When Bi2IrO6 (bismuth iridium oxide) (Pc) is calculated with DFT (r2SCAN), the calculated density is 10 g/cm³.
We ran DFT (r2SCAN) on Ti3WIr2 intermetallic (P4/mmm) (remark: elastically unstable) and found that its calculated density is 13 g/cm³.